## TiNb3Co4 (space group P4/mmm), -2% biaxial strain in the (001) plane
LDA results
computed band gap: 0.00 eV

## Ba1 Cl1 P1 Sn1 (space group R3m, #160), fixed PbSnPCl cell
GGA-PBEsol results
computed band gap: 0.60 eV

## Au1 Fe3 Ni8 (space group Pmmm, #47)
GGA-PBE results
computed band gap: 0.00 eV

## As1 Bi1 Se2 Te1, 2D sheet, under an in-plane biaxial strain of +1%
HSE03 results
computed band gap: 1.15 eV

## Si2 Th3 (space group P4/mbm, #127), biaxially strained by +2% in the (100) plane, cell otherwise fixed
r²SCAN results
computed band gap: 0.00 eV

## Mg2 O6 Ti1 Zr1 (space group Fm-3m, #225)
HSE06 results
computed band gap: 2.52 eV

## Nb1 O6 Pb2 Zr1 (space group Pmm2, #25)
GGA-PBE results
computed band gap: 0.00 eV

## baddeleyite-type TiO2 (space group P21/c)
GGA-PBE results
computed band gap: 2.36 eV
experiment: TiO2 (phase not stated): band gap 3.05 eV (above 800 K)

## As1 Nb2 P1 (space group Pc, #7), +3% biaxial strain parallel to (001)
PW91 results
computed band gap: 0.00 eV

## Ge1 Hf1 O4 (space group P63mc, #186)
GW (G0W0 from PBE) results
computed band gap: 6.93 eV

## Cu1 F6 Li3 (space group P21/c, #14)
GGA-PBE results
computed band gap: 1.15 eV

## Ge1 Hf1 O8 Si2 (space group Cm, #8)
HSE06@PBE results
computed band gap: 4.82 eV